r²SCAN gives VO2 (space group Cmcm) (+1.5% biaxial strain in the (001) plane) a longest V bond length in the first coordination shell of 2.014 Å. r²SCAN gives B₆CaCrV (space group Imm2) ((001) biaxial strain, ε = -0.8%) a longest V bond length in the first coordination shell of 2.213 Å and a strain along the (001) plane normal of 0.429 %. PBEsol gives LaV2O6 (space group C2/m) (+3% biaxial strain in the (010) plane) a longest V bond length in the first coordination shell of 1.949 Å and a strain along the (010) plane normal of -0.948 %. r²SCAN predicts that CaO₆V₂ (space group C2/m) ((001) biaxial strain, ε = +2.4%) has a longest V bond length in the first coordination shell of 1.955 Å and a strain along the (001) plane normal of -1.946 %. HSE06 gives Ag2VPO6 (space group C2/m) (+2% biaxial strain in the (100) plane) a longest V bond length in the first coordination shell of 1.674 Å and a strain along the (100) plane normal of -1.199 %. r²SCAN gives VFe5S8 (space group Pm) (at 20 GPa) a longest V bond length in the first coordination shell of 2.264 Å and a relative volume variation of -16.54 %. rVV10 predicts that ZrVS3Se (space group Pm) (+0.75% uniaxial strain along [010]) has a longest V bond length in the first coordination shell of 2.522 Å and a mean ε_trans of -0.192 %. PBEsol gives CCrN₂V₂ (space group Fmmm) ((001) biaxial strain, ε = -0.5%) a longest V bond length in the first coordination shell of 2.207 Å and a strain along the (001) plane normal of 0.308 %. rVV10 predicts that Hf₂S₅SeV (space group Cm) (under 3 GPa) has a longest V bond length in the first coordination shell of 2.505 Å and a relative volume variation of -6.540 %. HSE06 predicts that Mg₂O₈V₃ (space group C2/m) ((001) biaxial strain, ε = +3%) has a longest V bond length in the first coordination shell of 2.206 Å and a strain along the (001) plane normal of -2.567 %. HSE06 predicts that HfVO4 (space group C2/m) (+1.6% biaxial strain in the (001) plane) has a longest V bond length in the first coordination shell of 1.661 Å and a strain along the (001) plane normal of -0.908 %. PBEsol predicts that TeV (space group Cmcm) has a longest V bond length in the first coordination shell of 2.771 Å. r²SCAN gives ZrVW (space group Imma) (-1.2% uniaxial strain along [001]) a longest V bond length in the first coordination shell of 2.677 Å and a mean ε_trans of 0.480 %. HSE06 predicts that Li₃O₄V (space group P2/c) (-3% axial strain in the [010] direction) has a longest V bond length in the first coordination shell of 1.856 Å and a mean ε_trans of 0.531 %. r²SCAN gives V3CP (space group Cmcm) (+0.5% biaxial strain in the (001) plane) a longest V bond length in the first coordination shell of 2.077 Å and a strain along the (001) plane normal of -0.405 %. r²SCAN gives RhTiV (space group P2/c) ((001) biaxial strain, ε = +3%) a longest V bond length in the first coordination shell of 3.402 Å and a strain along the (001) plane normal of -2.854 %.